Simulation summary

monoclinic (P21/c) HfO2 with Ce on 12.5% of the cation sites, stress-free, one quasi-random Hf28Ce4O64 cell | r2SCAN+rVV10 (remark: not checked against measurements) | energy relative to the polar Pca21 phase -13.3 meV per formula unit
monoclinic (P21/c) ZrO2 with La on 12.5% of the cation sites, Ce on 6.25% of the cation sites and compensating vacancies on 3.12% of the O sites, stress-free, one quasi-random Zr26La4Ce2O62 cell | GGA-PBEsol (remark: not checked against measurements; the polar phase is strongly distorted) | energy relative to the polar Pca21 phase 27.7 meV per formula unit
monoclinic (P21/c) HfO2 with Sr on 6.25% of the cation sites and compensating vacancies on 3.12% of the O sites, with the dopants filling adjacent cation planes in turn, normal to the polar phase's b axis, stress-free, Hf30Sr2O62 cell | r2SCAN+rVV10 (remark: not checked against measurements) | energy relative to the polar Pca21 phase -19.7 meV per formula unit
Cr-doped tetragonal (P42/nmc) ZrO₂ with Cr on 12.5% of cation sites and compensating vacancies on 3.12% of O sites, stress-free, one quasi-random Zr28Cr4O62 cell | LDA (remark: the same calculation in r2SCAN+rVV10 missed its lab check; the tetragonal cell is distorted, and is tetragonal only on average) | energy relative to the polar Pca21 phase -28.9 meV per formula unit
tetragonal P42/nmc ZrO₂ with Ge substituting 9.38% of the cations, stress-free, one quasi-random Zr29Ge3O64 cell | r2SCAN+rVV10 (remark: this method missed its lab check; the polar phase is strongly distorted) | energy relative to the polar Pca21 phase -36.7 meV per formula unit
Hf₀.₅Zr₀.₅O₂ + 3.12 at.% In + 3.12 at.% Ta (cation basis), orthorhombic Pbca, antipolar, stress-free, one quasi-random Hf15Zr15InTaO64 cell | GGA-PBEsol (remark: not checked against measurements) | energy relative to the polar Pca21 phase -14.2 meV per formula unit
Hf₀.₅Zr₀.₅O₂ in the monoclinic P21/c structure, Y content 6.25% of cation sites, oxygen-vacancy content 1.56% compensating and 3.12% uncompensated, per oxygen site, stress-free, one quasi-random Hf15Zr15Y2O61 cell | r²SCAN (remark: not checked against measurements; an electronic state is unsure) | energy relative to the polar Pca21 phase -33.4 meV per formula unit
Hf₀.₅Zr₀.₅O₂ in the non-polar Pbcn phase with W substituting on 6.25% of cation sites and cation vacancies on 3.12% of cation sites compensating the charge, stress-free, one quasi-random Zr15Hf14W2O64 cell | r²SCAN (remark: not checked against measurements) | energy relative to the polar Pca21 phase 35.5 meV per formula unit
Zn-doped tetragonal (P42/nmc) Hf₀.₅Zr₀.₅O₂ with Zn on 9.38% of cation sites and compensating vacancies on 4.69% of O sites, stress-free, one quasi-random Zr15Hf14Zn3O61 cell | HSE06 on r2SCAN+rVV10 geometries (remark: the same calculation in r2SCAN+rVV10 missed its lab check; the tetragonal cell is distorted, and is tetragonal only on average) | energy relative to the polar Pca21 phase -36.6 meV per formula unit
Al,Y-codoped m-Hf₀.₅Zr₀.₅O₂ (P21/c), 6.25% Al and 6.25% Y per cation site, compensating V_O on 3.12% of O sites, stress-free, one quasi-random Hf14Zr14Al2Y2O62 cell | r2SCAN+rVV10 (remark: not checked against measurements) | energy relative to the polar Pca21 phase -29.7 meV per formula unit
tetragonal P42/nmc ZrO₂ with Ti substituting 12.5% of the cations, stress-free, one quasi-random Zr28Ti4O64 cell | GGA-PBEsol (remark: the same calculation in r2SCAN+rVV10 missed its lab check) | energy relative to the polar Pca21 phase 10.1 meV per formula unit
oxygen-deficient m-HfO₂, S.G. P21/c, 4.69% of the oxygen sublattice vacant without charge compensation, stress-free, Hf32O61 cell | LDA (remark: not checked against measurements) | energy relative to the polar Pca21 phase -39.1 meV per formula unit
monoclinic Hf₀.₅Zr₀.₅O₂, space group P21/c, with Gd on 12.5% and Nb on 12.5% of cation sites, stress-free, one quasi-random Hf12Zr12Gd4Nb4O64 cell | HSE06 on r2SCAN+rVV10 geometries (remark: not checked against measurements) | energy relative to the polar Pca21 phase -37.0 meV per formula unit
neodymium-doped o-HfO₂ (Pbcn), dopant content 6.25% of cation sites, compensating oxygen-vacancy content 1.56% of oxygen sites, stress-free, one quasi-random Hf30Nd2O63 cell | r2SCAN+rVV10 (remark: not checked against measurements) | energy relative to the polar Pca21 phase 81.7 meV per formula unit
Nd-doped monoclinic ZrO₂ (P21/c) with Nd on 12.5% of cation sites and charge-compensating vacancies on 3.12% of O sites, stress-free, one quasi-random Zr28Nd4O62 cell | r2SCAN+rVV10 (remark: not checked against measurements; the polar phase is strongly distorted) | energy relative to the polar Pca21 phase 3.9 meV per formula unit
ZrO₂ + 6.25 at.% Y + 6.25 at.% Nb (cation basis), orthorhombic Pbca, antipolar, stress-free, one quasi-random Zr28Y2Nb2O64 cell | r2SCAN+rVV10 (remark: not checked against measurements) | energy relative to the polar Pca21 phase -12.9 meV per formula unit